Computed values

Task: estimate the r²SCAN result for a neutral Vac_S center in orthorhombic K2PdS (Cmcm).
Answer: total magnetic moment difference (cell with one vacancy minus perfect cell) 0.00 μB

Q: What does r²SCAN give for a neutral Mg vacancy in LiMgAlS3 (Cc)?
A: The total magnetic moment difference (cell with one vacancy minus perfect cell) is 2 μB.